First-principles data

Ge1 Ir2 La1 Si1 [I4mm, #107], neutral vacant iridium site (VIr), 25-atom simulation cell, with respect to the elemental phases by DFT (PBEsol) → formation energy E_f 1.76 eV
Be-Co-Al compound Be4CoAl [F-43m, #216], neutral beryllium-on-aluminum antisite (BeAl), 48-atom simulation cell, with respect to the elemental phases by r2SCAN+rVV10 → formation energy E_f 1.12 eV
Al2 Co1 Cu1 Ir2 Ti2 [P-4m2, #115], neutral vacant copper site (VCu), 32-atom simulation cell, with respect to the elemental phases by DFT (PBEsol) → formation energy E_f 0.43 eV
sodium iridium lead oxide NaIrPb2O6 [R3, #146], neutral vacant sodium site (VNa), 40-atom simulation cell, with respect to the elemental phases by PET-OMat-S (machine-learned potential) → formation energy E_f 3.10 eV
ordered Cs0.75K0.25Cl [Cmmm, #65], neutral vacant cesium site (VCs) (site 2 of 2), 32-atom simulation cell, with respect to the elemental phases by r2SCAN+rVV10 → formation energy E_f 5.93 eV
Mg-Pt-Pd-Ag compound MgPtPdAg [Pmmm, #47], neutral vacant silver site (VAg), 32-atom simulation cell, with respect to the elemental phases by DFT (r2SCAN) → formation energy E_f 1.39 eV
strontium iron nickel oxide Sr2FeNiO6 [Fm-3m, #225], neutral vacant oxygen site (VO), 40-atom simulation cell, with respect to the elemental phases by r2SCAN+rVV10 (remark: doubtful: it includes the strain energy of another functional's geometry) → formation energy E_f 0.50 eV
CsAgCl2 [P4/nmm], neutral Cu interstitial, 32-atom cell, from the pure elements by DFT (r2SCAN) → formation energy E_f 3.12 eV
zirconium iridium nitride Zr3IrN [Cmcm, #63], neutral vacant nitrogen site (VN), 30-atom simulation cell, with respect to the elemental phases by DFT (PBEsol) → formation energy E_f 4.19 eV
sodium strontium tantalum oxide NaSr3TaO6 [R-3c, #167], neutral vacant strontium site (VSr), 44-atom simulation cell, with respect to the elemental phases by r2SCAN+D3(BJ)-ATM → formation energy E_f 9.50 eV
potassium titanium sulfide KTiS2 [R3m, #160], neutral vacant sulfur site (VS) (site 2 of 2), 28-atom simulation cell, with respect to the elemental phases by r2SCAN+D3(BJ) → formation energy E_f 4.14 eV
hafnium titanium tin sulfide Hf2TiSnS8 [P3m1, #156], neutral tin-on-hafnium antisite (SnHf) (site 2 of 2), 36-atom simulation cell, with respect to the elemental phases by rVV10 → formation energy E_f 4.15 eV
manganese indium nitride Mn7InN2 [P4/mmm, #123], neutral vacant manganese site (VMn) (site 3 of 4), 40-atom simulation cell, with respect to the elemental phases by hybrid DFT (HSE06) (remark: doubtful: it includes the strain energy of another functional's geometry) → formation energy E_f 0.47 eV
ordered Hf0.75Ti0.25O2 [P-43m, #215], neutral native titanium interstitial (Ti_i), 24-atom simulation cell, with respect to the elemental phases by SevenNet-0 (machine-learned potential) → formation energy E_f 2.62 eV
U-Fe-Al compound UFe8Al4 [C2/m, #12], neutral aluminum-on-iron antisite (AlFe) (site 2 of 2), 26-atom simulation cell, with respect to the elemental phases by DFT (PBEsol) (remark: doubtful) → formation energy E_f -1.20 eV
Ga4 N3 P1 [R3m, #160], neutral vacant phosphorus site (VP), 32-atom simulation cell, with respect to the elemental phases by DFT (r2SCAN) → formation energy E_f 0.76 eV
W-Pt compound WPt5 [Cmmm, #65], neutral vacant platinum site (VPt) (site 2 of 3), 36-atom supercell, Pt-rich conditions by DFT (r2SCAN) → formation energy E_f 1.15 eV
LaMnRhGe2 [I-4m2], neutral Mn-on-Rh antisite, 30-atom cell, from the pure elements by PET-OMat-S (machine-learned potential) → formation energy E_f 1.19 eV
sodium magnesium bismuth oxide Na3Mg2BiO6 [C2/m, #12], neutral vacant magnesium site (VMg), 36-atom simulation cell, with respect to the elemental phases by DFT (r2SCAN) → formation energy E_f 9.32 eV
lutetium tantalum oxide LuTaO4 [P2_1/c, #14], neutral vacant lutetium site (VLu), 48-atom simulation cell, with respect to the elemental phases by PET-OMat-S (machine-learned potential) → formation energy E_f 13.44 eV
rhodium nickel indium carbide Rh2NiInC [P4/mmm, #123], neutral vacant nickel site (VNi), 30-atom simulation cell, with respect to the elemental phases by WC (remark: doubtful: it includes the strain energy of another functional's geometry) → formation energy E_f 0.73 eV
C3 N2 Zr8 [C2/m, #12], neutral native carbon interstitial (C_i), 26-atom simulation cell, with respect to the elemental phases by hybrid DFT (HSE06) (remark: doubtful: it includes the strain energy of another functional's geometry) → formation energy E_f -2.18 eV
titanium tungsten tantalum carbide Ti2WTa2C5 [R-3m, #166], neutral vacant tantalum site (VTa), 40-atom simulation cell, with respect to the elemental phases by DFT (PBEsol) → formation energy E_f 5.55 eV
Ti-Mo compound TiMo7 [R-3m, #166], neutral molybdenum-on-titanium antisite (MoTi), 32-atom supercell, Ti-rich conditions by hybrid DFT (HSE06) (remark: doubtful: it includes the strain energy of another functional's geometry) → formation energy E_f 0.54 eV
Al3 As1 In1 P3 [R3m, #160], neutral vacant phosphorus site (VP) (next to 1 Al and 3 In), 32-atom simulation cell, with respect to the elemental phases by DFT (r2SCAN) (remark: doubtful) → formation energy E_f 2.82 eV
potassium lanthanum tantalum oxide KLa2TaO6 [C2/m, #12], neutral vacant oxygen site (VO) (site 4 of 4), 40-atom simulation cell, with respect to the elemental phases by MACE-MPA-0+D3(BJ) (machine-learned potential) → formation energy E_f 6.60 eV
Ti-Ta-Nb-Ru compound Ti3Ta2Nb2Ru7 [Pm, #6], neutral vacant titanium site (VTi) (site 3 of 3), 28-atom simulation cell, with respect to the elemental phases by r2SCAN+D3(BJ)-ATM → formation energy E_f 3.32 eV
Ti5Ru2C3 [R-3m], neutral B interstitial, 40-atom cell, from the pure elements by SCAN+rVV10 (remark: doubtful: it includes the strain energy of another functional's geometry) → formation energy E_f -0.43 eV
In2Al2P3As [P3m1], neutral Al vacancy (next to 1 As and 3 P), 32-atom cell, from the pure elements by DFT (r2SCAN) → formation energy E_f 4.88 eV
Cd1 Hg3 Se1 Te3 [Amm2, #38], neutral vacant selenium site (VSe), 32-atom simulation cell, with respect to the elemental phases by DFT (r2SCAN) → formation energy E_f 2.18 eV
SnSi3 [P1], neutral Si vacancy (site 5 of 6), 32-atom cell, Si-rich by mBEEF (remark: doubtful: it includes the strain energy of another functional's geometry) → formation energy E_f 2.80 eV
zirconium titanium niobium nitride Zr2Ti3NbN6 [P3m1, #156], neutral niobium-on-titanium antisite (NbTi) (site 3 of 3), 48-atom simulation cell, with respect to the elemental phases by MS0 (remark: doubtful: it includes the strain energy of another functional's geometry) → formation energy E_f 1.38 eV